Computed values

GeSn3TeSe3 (Imma), Imma ordered phase, 42% dissimilar pairs / SG4 (remark: doubtful: it includes the strain energy of another functional's geometry) / ΔHf: -0.33 eV/atom
W2TaN3 (R32) / r2SCAN meta-GGA / ΔHf: -0.55 eV/atom
NiSr3 (P6_322) / TM (remark: doubtful: it includes the strain energy of another functional's geometry) / ΔHf: 0.12 eV/atom
PdCo4Ni2 (R3m) / MACE-MPA-0 (machine-learned potential) / ΔHf: 0.07 eV/atom
Mg3Ni2In2 (R-3m) / BEEF-vdW / ΔHf: -0.15 eV/atom
ZnCuIrMg (Pmmm) / DFT (PBEsol) / ΔHf: -0.21 eV/atom
MnRuNi2Al4 (P4/mmm) / RPA@PBEsol (remark: doubtful: it includes the strain energy of another functional's geometry) / ΔHf: -0.53 eV/atom
LuLa3Te2SeS (Pm) / DFT (PBEsol) / ΔHf: -1.76 eV/atom
Sr2P2O5 (Immm) / PBEsol+D3 (remark: doubtful: it includes the strain energy of another functional's geometry) / ΔHf: -1.97 eV/atom
SnIn2O (P6_3/mmc) / r2SCAN meta-GGA / ΔHf: -0.47 eV/atom
Pd2Mn (Cmcm) / DFT (PBEsol) (remark: not the ground state; doubtful) / ΔHf: -0.11 eV/atom
InTlSc2Se4 (P2/m) / r2SCAN meta-GGA / ΔHf: -1.42 eV/atom